DFT results

[DFT-HSE06] La1 N3 Zn3 (No. 176): calculated smallest direct gap = 1.73 eV, ρ_calc = 6.02 g/cm^3
[DFT-r2SCAN] Li4 O5 Ru1 (No. 87): calculated smallest direct gap = 0.46 eV
[DFT-PBE] F6 Pb1 Zr1 (No. 63): calculated smallest direct gap = 5.78 eV
[DFT-HSE06] ordered Cs0.5K0.5H (No. 166): calculated smallest direct gap = 3.55 eV
[DFT-HSE06] B3P (R-3m): calculated smallest direct gap = 4.29 eV
[DFT-HSE06] As2 Ba2 Zn1 (No. 72): calculated smallest direct gap = 1.32 eV
[DFT-PBE] Cr1 F3 Na1 (No. 2): calculated smallest direct gap = 0.90 eV
[DFT-r2SCAN] K2Li2SiO4 (P-1): calculated smallest direct gap = 5.04 eV
[DFT-HSE06] AgMgAlF6 (Pmma): calculated smallest direct gap = 5.08 eV
[DFT-HSE06] Ag1 C4 Ca1 Li1 (No. 8): calculated smallest direct gap = 3.56 eV
[DFT-HSE06] Cl2 S1 Ta1 (No. 12): calculated smallest direct gap = 0.48 eV
[DFT-HSE06] Ag2 K1 Nb1 Se4 (No. 121): calculated smallest direct gap = 0.63 eV
[DFT-HSE06] Au1 Bi1 Na2 (No. 67): calculated smallest direct gap = 0.60 eV
[DFT-HSE06] Au1 Cd1 Rb1 Se2 (No. 67): calculated smallest direct gap = 2.88 eV
[DFT-r2SCAN] Hg1 O2 Sr1 (No. 58): calculated smallest direct gap = 3.29 eV
[DFT-HSE06] O8 Pb2 Th3 (No. 139): calculated smallest direct gap = 3.65 eV
[DFT-HSE06] Ir2Se2BrCl (P2/m): calculated smallest direct gap = 2.20 eV
[DFT-HSE06] Cu3 K2 P2 Rb1 (No. 166): calculated smallest direct gap = 2.08 eV
[DFT-HSE06] C1 Hg1 N2 (No. 14): calculated smallest direct gap = 3.46 eV
[DFT-HSE06] As2 Br2 Hf1 Zr1 (No. 25): calculated smallest direct gap = 0.85 eV
[DFT-HSE06] Li4 O8 Sn3 (No. 12): calculated smallest direct gap = 4.26 eV
[DFT-PBE] As1 Li1 Sr1 (No. 189): calculated smallest direct gap = 1.26 eV
[HSEsol] RaAl2Se4 (C222): calculated smallest direct gap = 2.82 eV, ρ_calc = 4.86 g/cm^3, energy relative to the most stable decomposition products = 94 meV atom⁻¹
[r2SCAN+U] MgNi2Cl6 (Fdd2): calculated smallest direct gap = 3.43 eV
[DFT-r2SCAN] Ag1 Cr1 S4 Sn1 (No. 74): calculated smallest direct gap = 0.93 eV
[DFT-HSE06] Au3 Bi1 S3 (No. 164): calculated smallest direct gap = 1.80 eV
[DFT-HSE06] Cs2CuPdBr5 (P4/mmm): calculated smallest direct gap = 1.52 eV
[r2SCAN+U] Al1 B2 Ni1 O6 (No. 2): calculated smallest direct gap = 0.63 eV
[DFT-HSE06] B1 C1 Na1 (No. 187): calculated smallest direct gap = 1.81 eV
[DFT-HSE06] Ag1 B1 I4 (No. 41): calculated smallest direct gap = 3.39 eV
[DFT-HSE06] BaGeF6 (R-3m): calculated smallest direct gap = 8.51 eV
[DFT-HSE06] Tl2SiTe3 (P-1): calculated smallest direct gap = 1.35 eV